DFT results

According to DFT-HSE06, monoclinic cobalt platinum bromide CoPtBr6 [C2/m, monoclinic] (spins alternating (110) planes) (remark: doubtful: it includes the strain energy of another functional's geometry) has an energy relative to the ferromagnetically initialized state of 0.45 meV per Co atom.
At the DFT (LDA) level, hexagonal tricobalt nitride [P6322, hexagonal] (spins alternating (0001) planes) (remark: doubtful: it includes the strain energy of another functional's geometry) shows an energy relative to the ferromagnetically initialized state of 37.87 meV per Co atom.
At the WC level, CsCl-type cobalt monosilicide (no spin) (remark: doubtful: it includes the strain energy of another functional's geometry) shows an energy relative to the ferromagnetically initialized state of 11.89 meV per Co atom.
According to DFT-r2SCAN, tetragonal rubidium cobalt fluoride Rb2CoF4 [I4/mmm, tetragonal] (spins alternating (110) planes) (remark: doubtful: it includes the strain energy of another functional's geometry) has an energy relative to the ferromagnetically initialized state of 5.59 meV per Co atom.
At the HISS level, tetragonal cobalt zirconium nitride CoZr4N5 [I4/m, tetragonal] (no spin) (remark: doubtful: it includes the strain energy of another functional's geometry) shows an energy relative to the ferromagnetically initialized state of 2395 meV per Co atom.
At the r2SCAN+rVV10 level, orthorhombic lithium cobalt chloride LiCoCl3 [Cmc21, orthorhombic] (spins alternating (001) planes) (remark: doubtful: it includes the strain energy of another functional's geometry) shows an energy relative to the ferromagnetically initialized state of 0.65 meV per Co atom.
At the DFT-PBEsol level, WCo3 [Pm-3n] (spins alternating (111) planes) (remark: doubtful: the cells may differ in a second way, such as a distortion that only some of them made, so their differences needn't come from the stated change) shows an energy relative to the ferromagnetically initialized state of -41.38 meV per Co atom.
According to AM05, CoPd2 [C2/m] (spins alternating (010) planes) (remark: doubtful: it includes the strain energy of another functional's geometry) has an energy relative to the ferromagnetically initialized state of 201.9 meV per Co atom.
According to HSE12, Co [Cmcm] (no spin) (remark: doubtful: it includes the strain energy of another functional's geometry) has an energy relative to the ferromagnetically initialized state of 1633 meV per Co atom.
According to BLYP+U, orthorhombic cobalt tetraborate [Cmcm, orthorhombic] (no spin) (remark: doubtful: it includes the strain energy of another functional's geometry) has an energy relative to the ferromagnetically initialized state of 2513 meV per Co atom.
According to BEEF-vdW, monoclinic intermetallic Co4Pd3 [C2/m, monoclinic] (no spin) (remark: doubtful: it includes the strain energy of another functional's geometry) has an energy relative to the ferromagnetically initialized state of 432.0 meV per Co atom.
According to DFT-r2SCAN, CoAg2Al2 [R3m] (spins alternating (0001) planes) (remark: doubtful: it includes the strain energy of another functional's geometry) has an energy relative to the ferromagnetically initialized state of -1.68 meV per Co atom.